Computed values

Formula; Symmetry; System; Theory; Result
CaFe3Si4O12; P21; temperature: 300; Boltzmann equation in the hybrid HSE06; "average phonon broadening relative to mode frequency at 300 K from the BTE with the HSE06 hybrid functional 2.10 %; relative coherence contribution to the lattice thermal conductivity at 300 K (BTE, HSE06) 18.70 %"
BaAg2GeS4; I222, orthorhombic; temperature: 300; Boltzmann equation in the hybrid HSE06; average phonon broadening relative to mode frequency at 300 K from the BTE with the HSE06 hybrid functional 8.29 %